DFT results

With DFT (LDA), we obtain for wurtzite AlN with 8.33% La on the cation sublattice (no applied stress, one SQS realization with cell contents Al44La4N48, uniformly poled (one domain)) (remark: not checked against measurements) a piezoelectric stress coefficient e33 of 1.68 C/m2, a piezoelectric stress coefficient e31 of -0.66 C/m2, a piezoelectric stress coefficient e15 of -0.50 C/m2 and an e31,f piezoelectric coefficient of a substrate-clamped film of -1.24 C/m2.
Calculations on vacancy-compensated Ba-doped Pca2₁ HfO2, Ba on 3.12% of cation sites and vacancies on 1.56% of O sites ((111) film, +1% biaxial strain, Hf31BaO63 SQS cell, single domain, axis 1 = long axis, axis 3 ∥ P (fluorite reference)) with r2SCAN+rVV10 (remark: not checked against measurements) yield a piezoelectric stress coefficient e33 of -1.36 C/m2, a piezoelectric stress coefficient e31 of -1.91 C/m2, a piezoelectric stress coefficient e32 of -1.64 C/m2, a piezoelectric stress coefficient e15 of -0.34 C/m2 and a piezoelectric stress coefficient e24 of 0.52 C/m2.
Calculations on polar orthorhombic (Pca21) ZrO2 with Sr on 3.12% of the cation sites and W on 3.12% of the cation sites (stress-free, one quasi-random Zr30SrWO64 cell, single domain, axis 1 the long one and 3 along the polarization as counted from fluorite) with DFT-HSE06 (remark: not checked against measurements) yield a piezoelectric stress coefficient e33 of -1.89 C/m2, a piezoelectric stress coefficient e31 of -3.23 C/m2, a piezoelectric stress coefficient e32 of -2.15 C/m2, a piezoelectric stress coefficient e15 of -0.47 C/m2 and a piezoelectric stress coefficient e24 of 0.62 C/m2.
With r2SCAN+rVV10, we obtain for wurtzite Al0.75Sc0.25N with Zn on 12.5% of the cation sites and compensating vacancies on 4.17% of the N sites (no applied stress, one SQS realization with cell contents Al30Sc12Zn6N46, uniformly poled (one domain)) (remark: not checked against measurements) a piezoelectric stress coefficient e33 of 2.33 C/m2, a piezoelectric stress coefficient e31 of -0.58 C/m2, a piezoelectric stress coefficient e15 of -0.24 C/m2 and an e31,f piezoelectric coefficient of a substrate-clamped film of -1.89 C/m2.
Calculations on vacancy-compensated Gd-doped Pca2₁ ZrO2, Gd on 6.25% of cation sites and vacancies on 1.56% of O sites (cell and ions relaxed to zero stress, single Zr30Gd2O63 SQS cell, single-domain state, 1 along the long axis, 3 along P measured from the fluorite phase) with DFT (LDA) (remark: not checked against measurements) yield a piezoelectric stress coefficient e33 of -1.26 C/m2, a piezoelectric stress coefficient e31 of 0.38 C/m2, a piezoelectric stress coefficient e32 of -1.55 C/m2, a piezoelectric stress coefficient e15 of 0.08 C/m2 and a piezoelectric stress coefficient e24 of 0.95 C/m2.
With r2SCAN+rVV10, we obtain for vacancy-compensated B-doped Pca2₁ HfO2, B on 6.25% of cation sites and vacancies on 1.56% of O sites (cell and ions relaxed to zero stress, single Hf30B2O63 SQS cell, single-domain state, 1 along the long axis, 3 along P measured from the fluorite phase) (remark: not checked against measurements) a piezoelectric stress coefficient e33 of -1.29 C/m2, a piezoelectric stress coefficient e31 of -1.29 C/m2, a piezoelectric stress coefficient e32 of -1.33 C/m2, a piezoelectric stress coefficient e15 of -0.04 C/m2 and a piezoelectric stress coefficient e24 of 0.55 C/m2.
With DFT (LDA), we obtain for vacancy-compensated Ga-doped Pca2₁ Hf0.5Zr0.5O2, Ga on 6.25% of cation sites and vacancies on 1.56% of O sites ((111) film, +2% biaxial strain, Hf15Zr15Ga2O63 SQS cell, single domain, axis 1 = long axis, axis 3 ∥ P (fluorite reference)) (remark: not checked against measurements; functionals disagree widely) a piezoelectric stress coefficient e33 of -1.28 C/m2.
Calculations on Ca/Hf co-substituted wurtzite Al0.75Sc0.25N with cation-site fractions of 4.17% Ca and 4.17% Hf (no applied stress, one SQS realization with cell contents Al32Sc12Hf2Ca2N48, uniformly poled (one domain)) with DFT (LDA) (remark: not checked against measurements) yield a piezoelectric stress coefficient e33 of 2.57 C/m2, a piezoelectric stress coefficient e31 of -0.78 C/m2, a piezoelectric stress coefficient e15 of -0.32 C/m2 and an e31,f piezoelectric coefficient of a substrate-clamped film of -2.46 C/m2.
Calculations on polar orthorhombic (Pca21) HfO2 with uncompensated vacancies on 3.12% of the O sites ((111) film at +2% biaxial strain, Hf32O62 cell, single domain, axis 1 the long one and 3 along the polarization as counted from fluorite) with DFT-PBEsol (remark: not checked against measurements) yield a piezoelectric stress coefficient e33 of -1.54 C/m2, a piezoelectric stress coefficient e31 of -2.08 C/m2, a piezoelectric stress coefficient e32 of -1.53 C/m2, a piezoelectric stress coefficient e15 of -0.34 C/m2 and a piezoelectric stress coefficient e24 of 0.70 C/m2.
With r2SCAN+rVV10, we obtain for vacancy-compensated Gd-doped Pca2₁ ZrO2, Gd on 12.5% of cation sites and vacancies on 3.12% of O sites ((111) film, 0% biaxial strain, Zr28Gd4O62 SQS cell, single domain, axis 1 = long axis, axis 3 ∥ P (fluorite reference)) (remark: not checked against measurements; a more distorted form of the stress-free polar phase is lower; functionals disagree widely) a piezoelectric stress coefficient e33 of -0.98 C/m2.
Calculations on Zn/Hf co-substituted wurtzite GaN with cation-site fractions of 8.33% Zn and 8.33% Hf ((0001) thin film under -2% biaxial strain, one quasirandom Ga40Zn4Hf4N48 supercell, monodomain state) with DFT (LDA) (remark: not checked against measurements) yield a piezoelectric stress coefficient e33 of 0.82 C/m2, a piezoelectric stress coefficient e31 of -0.68 C/m2, a piezoelectric stress coefficient e15 of -0.41 C/m2 and an e31,f piezoelectric coefficient of a substrate-clamped film of -0.94 C/m2.
With DFT (LDA), we obtain for wurtzite AlN with Be on 18.8% of the cation sites and compensating vacancies on 6.25% of the N sites (no applied stress, one SQS realization with cell contents Al39Be9N45, uniformly poled (one domain)) (remark: not checked against measurements) a piezoelectric stress coefficient e33 of 1.52 C/m2, a piezoelectric stress coefficient e31 of -0.56 C/m2, a piezoelectric stress coefficient e15 of -0.29 C/m2 and an e31,f piezoelectric coefficient of a substrate-clamped film of -1.08 C/m2.
With r2SCAN+rVV10, we obtain for vacancy-compensated Be-doped Pca2₁ ZrO2, Be on 6.25% of cation sites and vacancies on 3.12% of O sites (cell and ions relaxed to zero stress, single Zr30Be2O62 SQS cell, single-domain state, 1 along the long axis, 3 along P measured from the fluorite phase) (remark: not checked against measurements) a piezoelectric stress coefficient e33 of -0.95 C/m2, a piezoelectric stress coefficient e31 of -1.14 C/m2, a piezoelectric stress coefficient e32 of -1.29 C/m2, a piezoelectric stress coefficient e15 of -0.16 C/m2 and a piezoelectric stress coefficient e24 of 0.58 C/m2.
Calculations on wurtzite GaN with Zr on 6.25% of the cation sites and compensating vacancies on 2.08% of the cation sites (stress-free, one quasi-random Ga44Zr3N48 cell, single domain) with DFT-PBEsol (remark: not checked against measurements) yield a piezoelectric stress coefficient e33 of 0.90 C/m2, a piezoelectric stress coefficient e31 of -0.39 C/m2, a piezoelectric stress coefficient e15 of -0.30 C/m2 and an e31,f piezoelectric coefficient of a substrate-clamped film of -0.65 C/m2.
Calculations on HfO2 (polar orthorhombic, No. 29) doped with Ba and Mo on 6.25% and 6.25% of the cation sites respectively (cell and ions relaxed to zero stress, single Hf28Ba2Mo2O64 SQS cell, single-domain state, 1 along the long axis, 3 along P measured from the fluorite phase) with r2SCAN+rVV10 (remark: not checked against measurements) yield a piezoelectric stress coefficient e33 of -2.33 C/m2, a piezoelectric stress coefficient e31 of -3.57 C/m2, a piezoelectric stress coefficient e32 of -1.99 C/m2, a piezoelectric stress coefficient e15 of -0.34 C/m2 and a piezoelectric stress coefficient e24 of 0.67 C/m2.
Calculations on Sn-alloyed polar Pca2₁ HfO2 with Sn on 6.25% of cation sites ((111) film, +2% biaxial strain, Hf30Sn2O64 SQS cell, single domain, axis 1 = long axis, axis 3 ∥ P (fluorite reference)) with DFT-PBEsol (remark: not checked against measurements) yield a piezoelectric stress coefficient e33 of -1.86 C/m2, a piezoelectric stress coefficient e31 of -3.29 C/m2, a piezoelectric stress coefficient e32 of -1.95 C/m2, a piezoelectric stress coefficient e15 of -0.55 C/m2 and a piezoelectric stress coefficient e24 of 0.54 C/m2.